First-principles data

α-lead(II) oxide by HSE06+D3 -> theoretical E_g 1.76 eV [experimental value: band gap = 1.92 eV (α-PbO litharge, tetragonal)]
CuSbF7 [Imma] by r²SCAN -> ρ 3.75 g cm⁻³, E_hull (compound itself excluded from the hull) -13 meV per atom, cohesive energy of the solid 3.66 eV atom⁻¹
Li2Mn3V2Cl12 [C2/m] by GGA-PBE -> ρ 2.81 g cm⁻³, E_hull (compound itself excluded from the hull) 49 meV per atom, cohesive energy of the solid 3.52 eV atom⁻¹
Au2Ga2Sb [P63/mmc] by r²SCAN -> shear modulus 17 GPa, Young's modulus 47 GPa
NaBiO2 [Ibam] by r²SCAN -> formation energy per atom -1.37 eV atom⁻¹
PbCd4HfO8 [P2/m] by r²SCAN -> shear modulus 46 GPa, Young's modulus 125 GPa
LiSr2FeN2 [P42/mnm], compare: mixture by DFT-LDA -> LDA equilibrium volume 16.56 Å³/atom, E_f (LDA) -0.653 eV atom⁻¹, LDA max. site moment 0.68 μ_B
AgAuTe [P21/c] by r2SCAN+rVV10 -> average volume per atom 23.2 Å³/atom
TlYBeBr7 [P-3] by r2SCAN+rVV10 -> formation energy per atom -1.36 eV atom⁻¹
CsNaCd3S4 [R3m] by r²SCAN -> theoretical E_g 1.46 eV
Y2MgCo4Zn [Pmm2] by r²SCAN -> max. atomic moment 1.89 μ_B, spontaneous magnetization 0.53 T, absolute value of the spin polarization at E_F 8 %, energy of the lowest non-ferromagnetic order relative to the ferromagnetic state 6 meV per magnetic atom
silver perrhenate [I41/a] by r²SCAN -> formation energy per atom -1.41 eV atom⁻¹ [experimental value: formation enthalpy = -736.38 kJ/mol]
Rb2CoCl4F2 [I4/mmm] by r2SCAN+rVV10 (remark: the magnetic order is undecided) -> magnetic moment 0.00 Bohr magnetons per atom
CaMoO3 [P-1] by r2SCAN+U -> magnetic moment 0.00 Bohr magnetons per atom
K2CoMnS4 [F222] by r²SCAN -> ρ 2.71 g cm⁻³, E_hull (compound itself excluded from the hull) 17 meV per atom, cohesive energy of the solid 3.69 eV atom⁻¹
Ba3GeSe [Cmcm] by r2SCAN+rVV10 -> average volume per atom 40.1 Å³/atom